First-principles data

ZnNi3S4 (space group Pmn21) by r²SCAN+rVV10 => volume 15 Å³/atom
monoclinic Ca2ZrO3 (space group Pm, #6) by DFT-r2SCAN => volume 14 Å³/atom
monoclinic Ac5Rh2(312) surface (space group C2/c, #15) by DFT-r2SCAN (remark: perhaps lowered by a distortion) => surface energy 0.7 J/m2
rhombohedral Ni3Co6S8 (space group R3m, #160) by r²SCAN+rVV10 => calculated band gap 0.0 eV
tetragonal Ta4C3 (space group P4122, #91) by DFT-r2SCAN => volume 12 Å³/atom
rhombohedral cuprous chromite (space group R-3m, #166) by r²SCAN+U => net moment 0.0 μB/atom
rhombohedral SiTeSe (space group R-3m, #166) by r²SCAN+rVV10 => density 5.27 g/cm³, energy above competing phases 175 meV/atom, cohesive energy 3.46 eV/atom, states at Fermi level 0.38 per eV per atom
tetragonal Sr3AuPO2 (space group P4mm, #99) by DFT-r2SCAN => net moment 0.0 μB/atom
monoclinic YCu5S4 (space group C2/c, #15) by r²SCAN+rVV10 => energy of formation -0.8 eV/atom
monoclinic CrVF7 (space group P21/c, #14) by r²SCAN+U+rVV10 => net moment 0.0 μB/atom
tetragonal magnesium telluride (space group P42/mmc, #131) by r²SCAN+rVV10 => density 3.87 g/cm³, energy above competing phases 243 meV/atom, cohesive energy 2.95 eV/atom; vs experiment: MgTe (phase not stated): cohesive energy = 2.96 eV per atom (heats of formation); MgTe (wurtzite, P63mc): density = 3.86 g/cm³ (calculated (X-ray) density)
monoclinic BiRuO3(OH)2 (space group Cc, #9) by DFT-HSE06 => mean altermagnetic splitting in HSE06 0.134 eV